Calculated properties

HfSi2 (Cmcm), C49 phase (c < a < b setting), (010)[001] shear, remaining stress components relaxed to zero
functional: r²SCAN
shear modulus (at small strain): 112 GPa

Si (P63/mmc), hexagonal-diamond structure, in shear on (0001) along [2-1-10], other stresses relaxed
functional: r²SCAN
shear modulus (at small strain): 54 GPa

ScN (Fm-3m), (110)[1-10] shear loading, all other σij = 0
functional: r²SCAN
shear modulus (at small strain): 152 GPa

Rh2Si (Pnma), Co2Si-type phase, lattice parameters b < a < c, shear deformation in the (010)[001] system with relaxation of the other stresses
functional: r²SCAN
shear modulus (at small strain): 97 GPa

MoSi2 (P6222), C40, [-12-10](0001) shear, all other σij = 0
functional: r²SCAN
remark: treated as a metal, though r2SCAN gives it a small gap
shear modulus (at small strain): 157 GPa

TaSi2 (P6222), C40 structure, in shear on (0001) along [-12-10], other stresses relaxed
functional: r²SCAN
shear modulus (at small strain): 151 GPa

CaO (Fm-3m), (110)[1-10] shear loading, all other σij = 0
functional: r²SCAN
shear modulus (at small strain): 86 GPa

PdSi (Pnma), MnP-type phase, lattice parameters b < a < c, shear deformation in the (001)[010] system with relaxation of the other stresses
functional: r²SCAN
shear modulus (at small strain): 87 GPa

TaAl3 (I4/mmm), D0₂₂, (001)[010] shear, other stress components relaxed
functional: r²SCAN
shear modulus (at small strain): 118 GPa